DFT results

Crystal & System & Functional & Remark & Result \\
\hline
methyl-terminated amorphous SiO$_{2}$ with residual OH (2.8 Si-CH$_{3}$ and 1.4 OH per nm²), a model of SiOCH & reaction O-H* + B2H6 → O-BH2* + BH3* + H2 (with further changes of bonds), A = 1.45 nm² per cell & r2SCAN+rVV10 & this method missed its lab check on barriers; one patch of a glass that a learned potential made; other bonds change too; the slab may have a lower form & activation barrier (from the adsorbed state) 1.10 eV; transition-state energy (relative to the separated reactants) 0.70 eV \\
Si–Si bond scission in Si(SiH$_{3}$)F$_{2}$-SiH$_{3}$ (Si cluster model) by aqueous F⁻ in the presence of NH$_{4}$⁺ & 3 additional explicit water molecules, 1 M preassociated etchant, associative pathway & PBE0-D3(BJ)/SMD//B3LYP-D4 & this method missed its lab check; in ωB97M-V/SMD it lies below a neighboring minimum, so is no barrier from that side & Gibbs energy of the third transition state relative to the separated reactants (2 H transfers, 25 °C) 42.5 kJ/mol \\
barium-doped tetragonal Hf$_{0.5}$Zr$_{0.5}$O$_{2}$ (space group P42/nmc) with Ba on 6.25% of its cation sites and compensating vacancies on 3.12% of its O sites & zero stress, one Hf$_{15}$Zr$_{15}$Ba$_{2}$O$_{62}$ special quasirandom structure (SQS) & r2SCAN & not checked against measurements; the tetragonal cell is distorted, and is tetragonal only on average & shortest edge of the pseudocubic cell 5.127 Å; middle edge of the pseudocubic cell 5.149 Å; longest edge of the pseudocubic cell 5.219 Å \\
Se-substituted InGaZnO$_{4}$ (R3m, 6.25% of the O sublattice, 3.1×10²¹ cm⁻³) & crystal with Ga and Zn in separate layers, periodic array of neutral dopants, site beside 1 Ga and 3 Zn, at the undoped r2SCAN lattice, site symmetry 3m, no spin-orbit coupling & r2SCAN & not checked against measurements; another form is close in energy, and other methods may prefer it & band velocity relative to the undoped band's (corrected for the array's band folding, conduction band, at the level that one electron per dopant would reach) 0.99; spectral weight kept by the unfolded band (conduction band, at the level that one electron per dopant would reach) 86 %; share of the band on Se (conduction band, at the level that one electron per dopant would reach) 2.5 %; share of the band on the replaced atom before doping (conduction band, at the level that one electron per dopant would reach) 2.6 % \\
gaseous GaMe2(iPr) & name: isopropyldimethylgallium & ωB97X-D3(BJ) & - & zero-point energy 4.479 eV \\
bare (100) face of TiN & reaction Mo(MeCp)(CO)2(NO) → Mo(MeCp)(CO)2(NO)* (between the inhibitors; Mo(MeCp)(CO)2(NO) = dicarbonyl(methylcyclopentadienyl)(nitrosyl)molybdenum) at a full inhibitor layer of bis(dimethylamino)dimethylsilane (bound by SiMe2(NMe2)2 → SiC4H12N* + C2H6N*; 1.1 per nm²), A = 1.78 nm² per cell & rev-vdW-DF2//r2SCAN+rVV10 & not checked against measurements & reaction energy (from the separated reactants to the adsorbed products) -1.54 eV \\
CH$_{3}$O on the Ni/Si-terminated (111) surface of NiSi & - & RPBE//rev-vdW-DF2 & the same calculation in rev-vdW-DF2 missed its lab check & formation energy (against CH4(g), H2O(g) and H2(g)) 0.23 eV \\
rearranged configuration of a-Si$_{3}$N$_{4}$ with surface NH$_{2}$ and NH after Cl-for-NH$_{2}$ substitution at 0.9 nm⁻² & surface area of 1.16 nm² per cell & r2SCAN+rVV10 & one patch of a glass that a learned potential made & mean Bader charge (added Cl bonded to 1 Si) -0.81 e; mean Cl-Si bond length (added Cl bonded to 1 Si) 2.106 Å \\